Relaxed structures from a DFT study of the reaction O-GaEt2* + O3 → O-GaEt(OOOEt)* (oxidant's insertion; following O-H* + GaEt3 → O-GaEt2* + C2H6; the grafted Ga is bonded to one O and one OH of the surface) on hydroxylated β-Ga2O3(010), with 5.8 terminal OH and 5.8 bridging OH per nm²

They can include metastable forms and reference structures, such as a clean host or a free molecule. Learned potentials proposed many of the starting structures, and made any amorphous part.

A slab (C4Ga49H41O91, net moment 2 μB), relaxed in r2SCAN+rVV10 with the first 64 atoms held:
185
Lattice="11.595 0 0 -2.9132 11.8541 0 0 0 27.5" pbc="T T F"
H 0.086 2.013 6
H 5.876 2.017 6.003
H 3.481 5.823 6.08
H 9.279 5.826 6.08
H 0.776 6.104 6.14
H 6.575 6.106 6.142
H 3.143 9.469 6.338
H 8.938 9.467 6.337
O 2.661 6.245 6.366
O 8.458 6.245 6.366
O -0.102 5.953 6.536
O 5.697 5.956 6.538
O 2.764 10.25 6.752
O 8.56 10.249 6.75
O -0.211 1.915 6.909
O 5.583 1.913 6.912
H -0.789 7.461 7.334
H 5.008 7.463 7.335
H 4.661 0.448 7.402
H 10.461 0.448 7.402
H -1.98 11.414 7.382
H 3.818 11.414 7.382
H 4.384 3.201 7.571
H 10.173 3.206 7.567
Ga 0.117 4.928 8.009
Ga 5.914 4.929 8.009
Ga 2.827 6.977 7.999
Ga 8.624 6.977 8
O 1.466 0.061 8.066
O 7.262 0.062 8.067
O -1.32 7.886 8.054
O 4.476 7.888 8.054
O 1.3 11.826 8.138
O 7.098 11.827 8.137
O 1.547 3.789 8.156
O 7.344 3.789 8.156
O 4.306 3.982 8.152
O 10.102 3.982 8.155
O 1.374 8.075 8.206
O 7.172 8.075 8.206
Ga 1.709 9.922 8.244
Ga 7.506 9.922 8.244
Ga 1.116 1.959 8.26
Ga 6.912 1.959 8.261
Ga 2.921 4.041 9.534
Ga 8.717 4.042 9.535
Ga 4.236 1.048 9.644
Ga 10.034 1.049 9.644
O 2.686 2.036 9.598
O 8.483 2.036 9.598
O 0.06 5.902 9.586
O 5.857 5.903 9.587
O 2.857 5.961 9.554
O 8.654 5.961 9.554
Ga -0.03 7.827 9.558
Ga 5.768 7.827 9.558
O 0.17 9.834 9.603
O 5.967 9.835 9.604
Ga -1.381 10.825 9.586
Ga 4.416 10.825 9.586
O 2.834 9.941 9.747
O 8.632 9.941 9.747
O 0.026 1.931 9.768
O 5.823 1.93 9.769
O 4.147 3.974 11.047
O -1.295 7.876 11.039
O 4.503 7.884 11.035
O 1.537 3.848 11.133
O 7.341 3.85 11.135
O 9.941 3.988 11.066
Ga -0.04 4.843 11.076
Ga 5.762 4.83 11.065
Ga 2.899 7.005 11.068
Ga 8.693 6.991 11.084
O 1.329 8.014 11.14
O 7.128 8.009 11.134
O 4.272 0.049 11.188
O 10.076 0.044 11.183
Ga 1.326 1.87 11.219
Ga 7.131 1.875 11.221
Ga 1.549 9.995 11.212
Ga 7.35 9.989 11.206
O -1.402 11.815 11.158
O 4.399 11.815 11.154
Ga 2.974 4.04 12.56
Ga 8.783 4.048 12.603
O 0.035 5.899 12.587
O 5.836 5.898 12.564
O 2.804 5.954 12.58
O 8.613 5.971 12.616
Ga -0.126 7.821 12.554
Ga 5.678 7.81 12.553
O 0.097 9.805 12.648
O 5.892 9.794 12.641
Ga 4.355 1.069 12.729
Ga 10.15 1.065 12.722
O 0.169 1.928 12.743
O 5.972 1.918 12.742
O 2.772 2.059 12.662
O 8.575 2.056 12.652
O 2.711 9.948 12.742
O 8.514 9.928 12.733
Ga -1.476 10.812 12.711
Ga 4.327 10.811 12.706
O 4.277 4.009 14
O 4.369 7.85 13.993
O -1.402 7.88 14.023
O 10.027 4.019 14.082
Ga 0.031 4.869 14.102
Ga 5.872 4.886 14.082
Ga 2.799 6.937 14.125
O 10.08 0.01 14.227
O 1.613 3.91 14.178
O 7.412 3.896 14.159
Ga 8.618 6.963 14.171
O 7.047 7.943 14.159
O 1.266 7.958 14.152
Ga 7.241 9.943 14.209
Ga 1.464 9.972 14.23
O 4.271 0.04 14.253
Ga 1.413 1.9 14.256
Ga 7.224 1.891 14.253
O -1.434 11.824 14.27
O 4.365 11.821 14.258
Ga 3.205 3.992 15.522
Ga -0.248 7.85 15.481
Ga 5.465 7.856 15.505
O 8.609 2.115 15.606
O 2.785 2.16 15.635
Ga 8.869 3.997 15.64
O 0.146 5.982 15.602
O 5.902 5.976 15.588
O 0.064 9.693 15.591
O 5.835 9.693 15.577
O 0.043 1.968 15.653
O 5.849 1.955 15.659
O 2.856 5.884 15.669
O 8.811 5.975 15.706
O 8.532 9.882 15.723
Ga 4.228 1.041 15.816
Ga 10.038 1.01 15.781
O 2.746 9.918 15.764
Ga -1.401 10.777 15.795
Ga 4.405 10.817 15.809
H -0.094 2.819 16.118
H 5.812 2.75 16.225
H 5.527 5.447 16.333
H -0.246 5.462 16.34
H 3.399 6.394 16.343
H 8.007 10.34 16.427
H 2.208 10.369 16.464
O 4.538 4.051 16.849
H 7.526 7.966 16.827
O 10.428 4.12 16.864
O 4.367 7.561 16.989
O -1.187 7.689 17.143
O 7.653 4.419 17.17
H 3.856 8.339 17.237
O 1.497 11.841 17.273
O 7.346 11.843 17.263
Ga 9.021 6.262 17.518
O -1.271 11.39 17.489
O 4.62 11.498 17.463
H 6.454 11.704 17.637
H 0.841 0.01 17.747
H 6.787 0.189 17.741
H 10.291 3.697 17.717
H -1.163 8.479 17.695
H 0.614 11.678 17.652
H 4.307 3.97 17.778
C 7.325 7.699 17.866
H 6.607 6.904 18.043
O 7.546 3.315 18.174
H 6.538 9.495 18.606
H 8.284 9.444 18.689
C 7.389 8.829 18.818
O 6.798 3.641 19.131
H -0.917 5.61 19.183
C 9.601 5.723 19.343
H 9.162 4.74 19.512
H 7.3 8.517 19.856
H 9.67 7.673 20.315
C 9.317 6.657 20.502
H 8.251 6.703 20.726
H 9.821 6.303 21.406

A slab (C4Ga49H41O91, net moment 2 μB), relaxed in r2SCAN+rVV10 with the first 64 atoms held:
185
Lattice="11.595 0 0 -2.9132 11.8541 0 0 0 27.5" pbc="T T F"
H 0.086 2.013 6
H 5.876 2.017 6.003
H 3.481 5.823 6.08
H 9.279 5.826 6.08
H 0.776 6.104 6.14
H 6.575 6.106 6.142
H 3.143 9.469 6.338
H 8.938 9.467 6.337
O 2.661 6.245 6.366
O 8.458 6.245 6.366
O -0.102 5.953 6.536
O 5.697 5.956 6.538
O 2.764 10.25 6.752
O 8.56 10.249 6.75
O -0.211 1.915 6.909
O 5.583 1.913 6.912
H -0.789 7.461 7.334
H 5.008 7.463 7.335
H 4.661 0.448 7.402
H 10.461 0.448 7.402
H -1.98 11.414 7.382
H 3.818 11.414 7.382
H 4.384 3.201 7.571
H 10.173 3.206 7.567
Ga 0.117 4.928 8.009
Ga 5.914 4.929 8.009
Ga 2.827 6.977 7.999
Ga 8.624 6.977 8
O 1.466 0.061 8.066
O 7.262 0.062 8.067
O -1.32 7.886 8.054
O 4.476 7.888 8.054
O 1.3 11.826 8.138
O 7.098 11.827 8.137
O 1.547 3.789 8.156
O 7.344 3.789 8.156
O 4.306 3.982 8.152
O 10.102 3.982 8.155
O 1.374 8.075 8.206
O 7.172 8.075 8.206
Ga 1.709 9.922 8.244
Ga 7.506 9.922 8.244
Ga 1.116 1.959 8.26
Ga 6.912 1.959 8.261
Ga 2.921 4.041 9.534
Ga 8.717 4.042 9.535
Ga 4.236 1.048 9.644
Ga 10.034 1.049 9.644
O 2.686 2.036 9.598
O 8.483 2.036 9.598
O 0.06 5.902 9.586
O 5.857 5.903 9.587
O 2.857 5.961 9.554
O 8.654 5.961 9.554
Ga -0.03 7.827 9.558
Ga 5.768 7.827 9.558
O 0.17 9.834 9.603
O 5.967 9.835 9.604
Ga -1.381 10.825 9.586
Ga 4.416 10.825 9.586
O 2.834 9.941 9.747
O 8.632 9.941 9.747
O 0.026 1.931 9.768
O 5.823 1.93 9.769
O 4.148 3.977 11.049
O -1.293 7.874 11.044
O 4.51 7.885 11.039
O 1.538 3.85 11.13
O 7.343 3.852 11.135
O 9.943 3.988 11.069
Ga -0.037 4.848 11.079
Ga 5.762 4.838 11.076
Ga 2.904 7.01 11.063
Ga 8.695 6.989 11.086
O 1.329 8.013 11.141
O 7.13 8.006 11.136
O 4.271 0.043 11.182
O 10.077 0.045 11.183
Ga 1.326 1.876 11.214
Ga 7.131 1.877 11.216
Ga 1.549 9.99 11.212
Ga 7.348 9.986 11.206
O -1.406 11.819 11.152
O 4.399 11.818 11.153
O 2.774 2.054 12.646
Ga 2.977 4.051 12.565
Ga 8.785 4.055 12.602
O 0.031 5.891 12.598
O 5.837 5.89 12.585
O 2.806 5.964 12.572
O 8.622 5.974 12.622
Ga -0.13 7.814 12.563
Ga 5.685 7.806 12.565
O 0.096 9.8 12.649
O 5.899 9.802 12.636
Ga 4.357 1.067 12.715
Ga 10.151 1.061 12.721
O 0.162 1.939 12.745
O 5.973 1.917 12.739
O 8.578 2.058 12.655
O 8.51 9.935 12.736
O 2.709 9.954 12.745
Ga -1.475 10.807 12.697
Ga 4.329 10.807 12.702
O 4.265 3.992 14.005
O -1.405 7.878 14.04
O 4.374 7.878 13.988
O 1.625 3.899 14.15
O 7.408 3.897 14.149
O 10.024 4.005 14.105
Ga 0.038 4.839 14.107
Ga 5.851 4.877 14.116
Ga 2.807 6.962 14.108
O 4.273 0.043 14.244
O 10.098 0.034 14.247
Ga 1.439 1.906 14.219
Ga 7.241 1.89 14.231
Ga 8.608 6.965 14.182
O 7.039 7.945 14.157
O 1.265 7.977 14.156
Ga 7.234 9.95 14.21
Ga 1.46 9.976 14.234
O -1.41 11.827 14.24
O 4.393 11.826 14.248
Ga 3.196 4.012 15.545
Ga -0.238 7.841 15.489
Ga 5.455 7.856 15.527
O 5.853 1.983 15.623
O 8.632 2.146 15.628
O 2.795 2.163 15.633
Ga 8.818 4.038 15.615
O 2.821 5.905 15.625
O 0.14 5.968 15.58
O 5.828 5.958 15.621
O 0.057 9.696 15.62
O 5.844 9.703 15.57
O 0.115 2.007 15.713
O 8.697 5.971 15.716
O 8.548 9.881 15.722
Ga 4.24 1.05 15.793
Ga 10.081 1.057 15.79
O 2.745 9.96 15.773
Ga -1.401 10.795 15.775
Ga 4.421 10.83 15.806
H 5.356 5.449 16.342
H -0.261 5.471 16.331
H 3.326 6.408 16.33
H 8.012 10.322 16.422
H 0.677 1.747 16.463
H 6.218 2.26 16.488
H 2.209 10.41 16.474
H 7.571 7.996 16.759
O 4.266 4.323 17.02
O 4.28 7.627 16.953
O 10.197 4.496 17.058
H 3.738 8.407 17.112
O 7.508 4.28 17.189
O -1.137 7.586 17.161
O 4.416 0.031 17.275
O 10.305 0.04 17.279
O 4.695 11.518 17.448
O -1.364 11.687 17.353
H 4.697 3.589 17.467
Ga 9.103 6.144 17.547
H 6.496 11.729 17.639
H -2.264 11.75 17.713
H 0.634 11.771 17.691
H 6.916 0.241 17.789
H 10.373 3.863 17.762
C 7.258 7.72 17.761
H -1.141 8.341 17.758
H 6.586 6.877 17.875
O 6.649 2.461 18.2
O 7.668 3.243 18.159
H 6.395 9.437 18.643
H 8.148 9.43 18.712
C 7.269 8.786 18.788
C 9.173 6.15 19.532
H 10.095 5.598 19.75
H 9.362 7.191 19.805
H 7.204 8.387 19.801
H 7.053 6.054 20.035
H 7.884 4.514 20.159
C 7.998 5.586 20.314
H 8.137 5.747 21.387

A slab (C4Ga49H41O91), relaxed in r2SCAN+rVV10 with the first 64 atoms held:
185
Lattice="11.595 0 0 -2.9132 11.8541 0 0 0 27.5" pbc="T T F"
H 0.086 2.013 6
H 5.876 2.017 6.003
H 3.481 5.823 6.08
H 9.279 5.826 6.08
H 0.776 6.104 6.14
H 6.575 6.106 6.142
H 3.143 9.469 6.338
H 8.938 9.467 6.337
O 2.661 6.245 6.366
O 8.458 6.245 6.366
O -0.102 5.953 6.536
O 5.697 5.956 6.538
O 2.764 10.25 6.752
O 8.56 10.249 6.75
O -0.211 1.915 6.909
O 5.583 1.913 6.912
H -0.789 7.461 7.334
H 5.008 7.463 7.335
H 4.661 0.448 7.402
H 10.461 0.448 7.402
H -1.98 11.414 7.382
H 3.818 11.414 7.382
H 4.384 3.201 7.571
H 10.173 3.206 7.567
Ga 0.117 4.928 8.009
Ga 5.914 4.929 8.009
Ga 2.827 6.977 7.999
Ga 8.624 6.977 8
O 1.466 0.061 8.066
O 7.262 0.062 8.067
O -1.32 7.886 8.054
O 4.476 7.888 8.054
O 1.3 11.826 8.138
O 7.098 11.827 8.137
O 1.547 3.789 8.156
O 7.344 3.789 8.156
O 4.306 3.982 8.152
O 10.102 3.982 8.155
O 1.374 8.075 8.206
O 7.172 8.075 8.206
Ga 1.709 9.922 8.244
Ga 7.506 9.922 8.244
Ga 1.116 1.959 8.26
Ga 6.912 1.959 8.261
Ga 2.921 4.041 9.534
Ga 8.717 4.042 9.535
Ga 4.236 1.048 9.644
Ga 10.034 1.049 9.644
O 2.686 2.036 9.598
O 8.483 2.036 9.598
O 0.06 5.902 9.586
O 5.857 5.903 9.587
O 2.857 5.961 9.554
O 8.654 5.961 9.554
Ga -0.03 7.827 9.558
Ga 5.768 7.827 9.558
O 0.17 9.834 9.603
O 5.967 9.835 9.604
Ga -1.381 10.825 9.586
Ga 4.416 10.825 9.586
O 2.834 9.941 9.747
O 8.632 9.941 9.747
O 0.026 1.931 9.768
O 5.823 1.93 9.769
O 4.149 3.977 11.049
O -1.294 7.883 11.035
O 4.501 7.882 11.034
O 1.537 3.846 11.135
O 7.339 3.848 11.139
O 9.942 3.981 11.063
Ga -0.041 4.84 11.075
Ga 5.764 4.835 11.071
Ga 2.897 7.002 11.069
Ga 8.693 7.003 11.067
O 1.331 8.015 11.139
O 7.125 8.015 11.133
O 10.073 0.048 11.186
O 4.273 0.05 11.189
Ga 1.326 1.869 11.221
Ga 7.127 1.875 11.225
Ga 1.551 9.997 11.213
Ga 7.344 9.994 11.206
O -1.402 11.815 11.158
O 4.395 11.817 11.156
Ga 2.979 4.038 12.562
Ga 8.785 4.045 12.601
O 0.034 5.901 12.583
O 5.84 5.903 12.572
O 2.8 5.951 12.579
O 8.611 5.967 12.584
Ga -0.121 7.822 12.551
Ga 5.669 7.817 12.553
O 0.097 9.806 12.647
O 5.882 9.8 12.641
Ga 4.355 1.064 12.734
Ga 10.147 1.065 12.73
O 0.171 1.919 12.745
O 2.775 2.059 12.668
O 8.573 2.059 12.662
O 2.708 9.948 12.748
O 8.506 9.932 12.734
Ga -1.479 10.807 12.709
Ga 4.319 10.822 12.713
O 5.971 1.918 12.751
O 4.286 4.025 14.006
O 4.36 7.843 13.992
O -1.415 7.894 14
O 10.042 4.019 14.065
Ga 0.042 4.88 14.103
Ga 5.882 4.902 14.099
Ga 2.785 6.936 14.124
Ga 8.601 6.983 14.109
O 7.029 7.949 14.144
O 10.064 0.011 14.236
O 1.615 3.909 14.181
O 7.417 3.903 14.182
O 1.25 7.952 14.151
Ga 7.23 9.948 14.212
Ga 1.45 9.959 14.233
O 4.263 0.029 14.257
Ga 1.406 1.892 14.264
Ga 7.224 1.904 14.269
O -1.432 11.813 14.269
O 4.359 11.831 14.268
Ga 3.2 3.995 15.516
Ga -0.296 7.838 15.485
Ga 5.452 7.86 15.503
O 8.609 2.138 15.63
O 2.789 2.163 15.638
Ga 8.934 4.012 15.644
O 0.121 5.991 15.611
O 5.927 5.991 15.621
O 8.801 5.981 15.628
O 0.044 9.672 15.604
O 5.824 9.692 15.581
O 0.052 1.924 15.657
O 5.84 1.957 15.671
O 2.845 5.881 15.669
O 8.525 9.858 15.721
Ga 4.222 1.031 15.815
Ga 10.029 1.003 15.8
O 2.734 9.91 15.764
Ga -1.418 10.771 15.796
Ga 4.393 10.817 15.814
H -0.098 2.775 16.136
H 5.756 2.771 16.208
H -0.321 5.45 16.316
H 5.501 5.475 16.349
H 3.383 6.407 16.341
H 7.998 10.283 16.441
H 2.196 10.356 16.467
O 10.542 4.026 16.78
O 4.552 4.066 16.84
O 4.335 7.562 16.97
O -1.305 7.67 17.13
H 3.821 8.341 17.208
O 7.855 4.555 17.285
O 1.483 11.842 17.282
O 7.329 11.822 17.273
Ga 8.611 6.55 17.357
O -1.282 11.385 17.487
O 4.577 11.518 17.461
H 6.855 8.321 17.641
H -1.336 8.498 17.627
H 6.713 0.168 17.728
H 10.326 3.808 17.69
H 0.598 11.675 17.652
H 6.445 11.67 17.657
H 4.323 3.947 17.765
H -2.096 11.835 17.752
O 7.584 3.406 18.275
C 7.414 7.725 18.37
H -0.731 5.829 18.843
H 5.852 6.291 18.832
H 8.068 8.439 18.883
O 6.639 3.652 19.04
C 6.471 7.03 19.339
C 9.96 5.859 19.44
H 9.689 3.728 19.678
H 9.688 6.836 19.824
H 5.798 7.754 19.803
H 7.016 6.519 20.136
C 9.56 4.667 20.22
H 8.529 4.72 20.568
H 10.197 4.594 21.114

A slab (C4Ga49H41O91), relaxed in r2SCAN+rVV10 with the first 64 atoms held:
185
Lattice="11.595 0 0 -2.9132 11.8541 0 0 0 27.5" pbc="T T F"
H 0.086 2.013 6
H 5.876 2.017 6.003
H 3.481 5.823 6.08
H 9.279 5.826 6.08
H 0.776 6.104 6.14
H 6.575 6.106 6.142
H 3.143 9.469 6.338
H 8.938 9.467 6.337
O 2.661 6.245 6.366
O 8.458 6.245 6.366
O -0.102 5.953 6.536
O 5.697 5.956 6.538
O 2.764 10.25 6.752
O 8.56 10.249 6.75
O -0.211 1.915 6.909
O 5.583 1.913 6.912
H -0.789 7.461 7.334
H 5.008 7.463 7.335
H 4.661 0.448 7.402
H 10.461 0.448 7.402
H -1.98 11.414 7.382
H 3.818 11.414 7.382
H 4.384 3.201 7.571
H 10.173 3.206 7.567
Ga 0.117 4.928 8.009
Ga 5.914 4.929 8.009
Ga 2.827 6.977 7.999
Ga 8.624 6.977 8
O 1.466 0.061 8.066
O 7.262 0.062 8.067
O -1.32 7.886 8.054
O 4.476 7.888 8.054
O 1.3 11.826 8.138
O 7.098 11.827 8.137
O 1.547 3.789 8.156
O 7.344 3.789 8.156
O 4.306 3.982 8.152
O 10.102 3.982 8.155
O 1.374 8.075 8.206
O 7.172 8.075 8.206
Ga 1.709 9.922 8.244
Ga 7.506 9.922 8.244
Ga 1.116 1.959 8.26
Ga 6.912 1.959 8.261
Ga 2.921 4.041 9.534
Ga 8.717 4.042 9.535
Ga 4.236 1.048 9.644
Ga 10.034 1.049 9.644
O 2.686 2.036 9.598
O 8.483 2.036 9.598
O 0.06 5.902 9.586
O 5.857 5.903 9.587
O 2.857 5.961 9.554
O 8.654 5.961 9.554
Ga -0.03 7.827 9.558
Ga 5.768 7.827 9.558
O 0.17 9.834 9.603
O 5.967 9.835 9.604
Ga -1.381 10.825 9.586
Ga 4.416 10.825 9.586
O 2.834 9.941 9.747
O 8.632 9.941 9.747
O 0.026 1.931 9.768
O 5.823 1.93 9.769
O 9.945 3.983 11.047
O -1.3 7.882 11.041
O 4.51 7.878 11.043
O 1.545 3.847 11.129
O 7.334 3.855 11.131
O 4.146 3.982 11.067
Ga -0.028 4.83 11.06
Ga 5.752 4.847 11.082
Ga 2.902 7 11.072
Ga 8.691 6.997 11.081
O 1.33 8.009 11.134
O 7.127 8.012 11.143
O 4.281 0.038 11.182
O 10.07 0.05 11.188
Ga 1.338 1.875 11.212
Ga 7.121 1.872 11.222
Ga 1.554 9.985 11.21
Ga 7.347 9.994 11.209
O -1.399 11.813 11.152
O 4.397 11.818 11.156
Ga 8.762 4.054 12.545
O 2.786 2.043 12.633
Ga 2.999 4.038 12.615
O 0.037 5.898 12.562
O 5.836 5.894 12.597
O 2.816 5.961 12.586
O 8.608 5.97 12.612
Ga -0.128 7.809 12.552
Ga 5.682 7.815 12.569
O 5.899 9.81 12.65
Ga 4.359 1.053 12.725
Ga 10.15 1.077 12.723
O 0.178 1.918 12.737
O 5.964 1.93 12.745
O 8.568 2.07 12.663
O 0.097 9.783 12.65
O 2.727 9.931 12.734
O 8.507 9.941 12.739
Ga -1.469 10.799 12.696
Ga 4.329 10.82 12.712
O 10.062 4.016 13.991
Ga 0.086 4.836 14.049
O 4.392 7.874 14.012
O 1.636 3.889 14.127
O 4.218 4.03 14.108
Ga 5.811 4.886 14.13
Ga 2.833 6.939 14.132
O -1.411 7.837 14.052
O 1.276 7.947 14.141
O 4.302 -0.001 14.232
Ga 1.456 1.877 14.219
O 7.392 3.907 14.171
Ga 8.591 6.943 14.18
O 7.052 7.957 14.175
Ga 1.483 9.946 14.225
Ga 7.244 9.978 14.218
O -1.41 11.801 14.248
O 10.085 0.066 14.261
Ga 7.206 1.91 14.265
O 4.381 11.846 14.262
O 2.826 2.083 15.55
Ga 8.946 4.03 15.467
O 0.132 5.948 15.541
Ga -0.204 7.822 15.467
Ga 5.489 7.871 15.531
O 0.073 2.043 15.626
O 5.889 5.975 15.641
O 0.071 9.66 15.609
O 5.856 9.719 15.579
O 5.864 1.952 15.68
O 8.626 2.205 15.66
Ga 3.065 3.99 15.71
O 8.627 5.905 15.722
O 2.881 5.951 15.688
O 8.551 9.924 15.72
Ga 4.256 1.003 15.793
Ga 10.076 1.084 15.81
O 2.768 9.907 15.752
Ga -1.369 10.787 15.788
Ga 4.417 10.826 15.809
H 5.692 2.784 16.18
H -0.212 5.441 16.304
H 5.401 5.464 16.339
H 0.478 2.496 16.393
H 3.387 6.475 16.373
H 8.032 10.38 16.426
H 2.227 10.351 16.456
O 4.618 4.024 16.85
H 7.683 8.169 16.787
O 10.085 4.454 17.002
O 4.426 7.601 17.038
O 1.668 3.751 17.104
O -1.083 7.546 17.191
O 10.283 0.06 17.287
H 3.965 8.39 17.339
O 1.541 11.813 17.259
O 4.621 11.546 17.447
Ga 9.159 6.207 17.506
O -1.228 11.416 17.474
H 6.744 0.171 17.726
H 10.472 3.895 17.689
H -1.139 8.333 17.745
H 0.662 11.666 17.653
H 6.477 11.763 17.653
H 0.889 0.031 17.755
H 4.382 3.914 17.776
C 7.491 7.898 17.821
O 1.497 4.865 18.012
H 6.683 7.201 18.011
H 7.803 3.65 18.423
H 6.59 4.912 18.628
H 8.661 9.535 18.607
O 0.545 4.66 18.837
C 7.779 8.934 18.843
H 6.937 9.64 18.888
C 7.486 4.472 19.071
C 8.59 5.507 19.271
H 9.495 5.058 19.689
H 7.885 8.515 19.845
H 8.272 6.308 19.935
H 7.191 4.028 20.026

A slab (C4Ga49H41O91), relaxed in r2SCAN+rVV10 with the first 64 atoms held:
185
Lattice="11.595 0 0 -2.9132 11.8541 0 0 0 27.5" pbc="T T F"
H 0.086 2.013 6
H 5.876 2.017 6.003
H 3.481 5.823 6.08
H 9.279 5.826 6.08
H 0.776 6.104 6.14
H 6.575 6.106 6.142
H 3.143 9.469 6.338
H 8.938 9.467 6.337
O 2.661 6.245 6.366
O 8.458 6.245 6.366
O -0.102 5.953 6.536
O 5.697 5.956 6.538
O 2.764 10.25 6.752
O 8.56 10.249 6.75
O -0.211 1.915 6.909
O 5.583 1.913 6.912
H -0.789 7.461 7.334
H 5.008 7.463 7.335
H 4.661 0.448 7.402
H 10.461 0.448 7.402
H -1.98 11.414 7.382
H 3.818 11.414 7.382
H 4.384 3.201 7.571
H 10.173 3.206 7.567
Ga 0.117 4.928 8.009
Ga 5.914 4.929 8.009
Ga 2.827 6.977 7.999
Ga 8.624 6.977 8
O 1.466 0.061 8.066
O 7.262 0.062 8.067
O -1.32 7.886 8.054
O 4.476 7.888 8.054
O 1.3 11.826 8.138
O 7.098 11.827 8.137
O 1.547 3.789 8.156
O 7.344 3.789 8.156
O 4.306 3.982 8.152
O 10.102 3.982 8.155
O 1.374 8.075 8.206
O 7.172 8.075 8.206
Ga 1.709 9.922 8.244
Ga 7.506 9.922 8.244
Ga 1.116 1.959 8.26
Ga 6.912 1.959 8.261
Ga 2.921 4.041 9.534
Ga 8.717 4.042 9.535
Ga 4.236 1.048 9.644
Ga 10.034 1.049 9.644
O 2.686 2.036 9.598
O 8.483 2.036 9.598
O 0.06 5.902 9.586
O 5.857 5.903 9.587
O 2.857 5.961 9.554
O 8.654 5.961 9.554
Ga -0.03 7.827 9.558
Ga 5.768 7.827 9.558
O 0.17 9.834 9.603
O 5.967 9.835 9.604
Ga -1.381 10.825 9.586
Ga 4.416 10.825 9.586
O 2.834 9.941 9.747
O 8.632 9.941 9.747
O 0.026 1.931 9.768
O 5.823 1.93 9.769
O 4.15 3.977 11.048
O -1.296 7.881 11.04
O 4.503 7.879 11.039
O 1.539 3.848 11.134
O 7.341 3.85 11.136
O 9.944 3.982 11.059
Ga -0.039 4.84 11.073
Ga 5.763 4.836 11.071
Ga 2.896 7.004 11.068
Ga 8.692 6.999 11.075
O 1.328 8.015 11.139
O 7.125 8.009 11.134
O 4.273 0.049 11.191
O 10.075 0.045 11.184
Ga 1.327 1.874 11.221
Ga 7.129 1.875 11.219
Ga 1.549 9.994 11.209
Ga 7.346 9.989 11.206
O -1.402 11.818 11.155
O 4.398 11.816 11.155
O 8.577 2.061 12.649
Ga 2.983 4.042 12.563
Ga 8.785 4.046 12.591
O 0.042 5.902 12.578
O 5.84 5.894 12.577
O 2.808 5.955 12.581
O 8.61 5.963 12.594
Ga -0.133 7.817 12.559
Ga 5.675 7.808 12.56
O 5.891 9.792 12.64
Ga 4.356 1.071 12.733
Ga 10.15 1.064 12.724
O 0.169 1.929 12.747
O 5.972 1.927 12.744
O 2.775 2.063 12.662
O 0.092 9.801 12.651
O 2.71 9.944 12.74
O 8.513 9.922 12.73
Ga -1.481 10.811 12.703
Ga 4.326 10.812 12.706
O 4.277 4.017 14.013
O -1.417 7.85 14.037
O 4.38 7.841 14.007
O 10.043 4.049 14.054
Ga 0.053 4.891 14.103
Ga 5.875 4.888 14.103
Ga 2.801 6.946 14.124
O 1.253 7.946 14.147
O 10.081 0.006 14.226
Ga 7.231 1.904 14.249
O 1.617 3.912 14.181
O 7.425 3.91 14.187
Ga 8.601 6.925 14.157
O 7.044 7.932 14.164
Ga 7.244 9.937 14.21
Ga 1.452 9.969 14.22
O 4.277 0.042 14.259
Ga 1.411 1.899 14.262
O -1.426 11.825 14.255
O 4.364 11.828 14.255
Ga 3.186 4.003 15.524
Ga -0.25 7.836 15.49
Ga 5.482 7.844 15.523
O 8.633 2.139 15.569
O 2.79 2.161 15.63
Ga 8.958 4.024 15.627
O 0.093 5.972 15.625
O 5.9 5.953 15.632
O 0.06 9.683 15.589
O 5.831 9.691 15.561
O 0.056 1.932 15.671
O 5.852 1.979 15.657
O 2.83 5.897 15.668
O 8.689 5.958 15.732
O 2.738 9.888 15.733
O 8.554 9.876 15.709
Ga 10.041 1.001 15.786
Ga 4.236 1.052 15.817
Ga -1.394 10.787 15.782
Ga 4.391 10.797 15.789
H -0.065 2.741 16.216
H 5.846 2.75 16.253
H -0.381 5.414 16.306
H 3.366 6.418 16.344
H 5.442 5.456 16.355
H 2.204 10.319 16.443
H 8.027 10.294 16.432
O 10.456 4.025 16.814
O 4.481 4.06 16.888
O 4.371 7.533 16.986
O -1.182 7.73 17.186
O 4.447 0.008 17.282
Ga 8.643 6.913 17.34
H 3.944 8.32 17.337
O 7.312 11.805 17.252
O 4.509 11.498 17.446
O 7.597 3.795 17.505
H 6.887 8.835 17.491
O -1.22 11.432 17.457
H 6.442 11.627 17.648
H 0.912 0.075 17.732
H 8.037 1.856 17.745
H 10.148 4.262 17.702
H -1.139 8.563 17.672
H 0.651 11.69 17.66
H 3.641 11.807 17.741
H 4.176 4.131 17.796
C 7.403 8.166 18.179
O 7.507 4.994 18.348
C 7.827 2.688 18.413
O 8.836 5.472 18.573
H 5.756 2.14 18.659
H 6.637 7.545 18.651
H 8.87 9.683 18.773
H 8.717 2.921 19.004
C 8.156 8.991 19.229
C 6.619 2.408 19.272
H 7.463 9.604 19.811
H 6.842 1.56 19.923
H 6.368 3.263 19.898
H 8.699 8.355 19.933
